interfacial N dangling bond backed by three Ga, with F added, in Al2SiO5/GaN(0001), distance from interface 2 1.2 Å, within GaN, (000-1) N-face in contact with Al2SiO5
functional: r²SCAN
remark: one site in one model; shallow levels aren't counted; a lower structure may be missing; the passivant doesn't stay bonded at the defect; the defect moves or rebonds away from this site; its depth differs with its charge
q(EF = E_VBM), GaN: -1 e
most stable defect charge when the Fermi energy is at the bottom of the GaN conduction band: -2 e